DFT results

| Crystal | Symmetry | System | Method | Remark | Result |
|---|---|---|---|---|---|
| one titanium atom incorporated on the iridium sublattice of IrSi at 0.6 Å below the silicon-terminated (011) face | - | axes b < a < c | BEEF-vdW on rescaled rev-vdW-DF2 geometries | the same calculation in rev-vdW-DF2 missed its lab check on pure metals | substitutional formation energy E_form (Ti supplied by solid titanium, Ir removed to solid iridium) 0.34 eV; segregation energy ΔE_seg referenced to a like site 3.5 Å beneath the surface (negative values favour this site) 0.32 eV |
| Zn/Ta co-substituted wurtzite AlN with cation-site fractions of 4.17% Zn and 2.08% Ta | - | stress-free, one quasi-random Al45Zn2TaN48 cell, uniform polarization reversal through the layered hexagonal structure | DFT (PBEsol) | the same calculation in r2SCAN+rVV10 missed its lab check; real films switch at far lower fields | ideal coercive field from the steepest point of the switching energy profile, forward 25.1 MV/cm; homogeneous-switching coercive field from the path's steepest slope, backward 24.9 MV/cm |
| β-Ga2O3 (C2/m) with Sn on 8.33% of the Ga sites (3.2×10²¹ cm⁻³) | - | periodic array of neutral dopants, site beside 6 O, at the undoped r2SCAN lattice, site symmetry m, no spin-orbit coupling | DFT (r2SCAN) | not checked against measurements | EV(doped) − EV(undoped) with the host cores aligned -0.128 eV; valence-band-edge spectral weight after doping 95 %; Sn character at the top of the valence band 0.2 %; shift of the conduction band minimum on doping, referenced to the host atomic cores -0.278 eV; retained spectral weight at the conduction band minimum (CBM) 98 %; Sn contribution to the conduction band minimum 9.2 % |
| dissociative attachment (e + AsI → As⁻ + I, gas phase) | - | - | r2SCAN-D4//ωB97X-D3(BJ) | not checked against measurements | thermochemical reaction threshold ΔE(0 K) 1.40 eV |
| unimolecular decomposition of WH2Cl(g) to WHCl(g) and H(g) | - | - | B2GP-PLYP-D3(BJ)//ωB97X-D3(BJ) | not checked against measurements | bond dissociation energy at 0 K 2.92 eV |
| wurtzite AlN | P63mc | As on Al's site, charge -3, spin 1/2, about C1 symmetry, nucleus: Al with 4 N at 1.84 to 1.92 Å, 2.73 Å from the atom with the most spin | hybrid DFT (HSE06) | this charge is never the stable one | ²⁷Al nuclear quadrupole coupling constant (NQCC) -5.76 MHz; asymmetry of the EFG tensor 0.57; site spin magnetisation (Voronoi-cell integration) 0.025 electrons; site-projected net spin of s character (PAW sphere) -0.001 electrons; l = 1 component of the spin population in the atom's PAW sphere 0.001 electrons; d-orbital spin population in the atom's PAW sphere 0.005 electrons |
| hydrogen interstitial defect in a-Ga-Zn-O, Ga/Zn = 1/1 | - | 162-atom sample no. 5 | DD-PBE0 + transition-state theory with r2SCAN prefactors | a learned potential made the glass; the activation energy is too high, to judge by measurements | log10 of the defect diffusion coefficient in cm²/s at 100 °C, with the Fermi level at the CBM and trapping at charge -1 -26.8; log10 of the defect diffusion coefficient in cm²/s at 200 °C, with the Fermi level at the CBM and trapping at charge -1 -21.2; log10 of the defect diffusion coefficient in cm²/s at 300 °C, with the Fermi level at the CBM and trapping at charge -1 -17.6; log10 of the defect diffusion coefficient in cm²/s at 400 °C, with the Fermi level at the CBM and trapping at charge -1 -15.0 |
| initially bare Cu(111), after adding 9.1 Cl per nm² | - | one impact of a neutral 25 eV Ar atom, incident along the normal, on a line that passes 0.30 Å from Cu 0.5 Å below the top and 1.30 Å from Cu 2.5 Å below the top, slab at 0 K, depths below the host's highest atom, negative above it | r2SCAN molecular dynamics | one trajectory, not a mean | potential energy change ΔV at 165.8 fs along the trajectory 9.66 eV |